Computed values

1. WRh3 [P63/mmc]: LDA calculated band gap Eg 0.00 eV
2. MgCuZn2 [Cmmm], at the lattice parameters of MgAgZn2: HSE06 calculated band gap Eg 0.00 eV
3. SrAg2Se2 [P-3m1]: LDA calculated band gap Eg 0.27 eV
4. molybdenum(III) bromide [C2/m], at the lattice parameters of MoCl3: r2SCAN+rVV10 calculated band gap Eg 1.73 eV
5. sodium tetrachlorozincate [Cmmm]: HISS+SOC calculated band gap Eg 6.41 eV
6. LuIn2GaO6 [P-6m2]: PBEsol calculated band gap Eg 1.48 eV
7. zinc orthosilicate phase II, P = 9 GPa: DD-r2SCANH calculated band gap Eg 6.75 eV; vs observed: Zn2SiO4 (willemite, R-3) at ambient pressure: band gap = 5.4 eV
8. K4H2ClBr [P2/m], P = 8 GPa: r2SCAN+D3(BJ) calculated band gap Eg 4.83 eV
9. Au3Zn2Al [Cmmm]: HSE06 calculated band gap Eg 0.00 eV
10. InClBr2 [Cm]: rVV10 calculated band gap Eg 2.21 eV
11. BiRhCl6 [C2], on the lattice of BiRhBr6: HSE06+D3(BJ) calculated band gap Eg 2.83 eV
12. YGaAl2N4 [P-42m]: GW (G₀W₀@PBEsol) calculated band gap Eg 2.97 eV
13. MgCu2Sn2 [C2/m]: r²SCAN calculated band gap Eg 0.00 eV
14. In4AlGaP2As4 [Cm]: TASK calculated band gap Eg 1.25 eV
15. Mg6Zn3Cd [Cm]: HSEsol calculated band gap Eg 0.00 eV
16. TaNb2S2Se4 [P3m1]: HISS+SOC calculated band gap Eg 0.00 eV